Computed values

formula	space group	theory	C44 [GPa]	Poisson's ratio ν_H in the Hill approximation	polycrystalline longitudinal sound velocity [km/s]	transverse sound velocity v_t of the polycrystalline aggregate [km/s]	elastic Debye temperature θ_D [K]
Ge2SSe	P4/mmm	DFT-LDA	33.95	0.208	5.191	3.152	382.6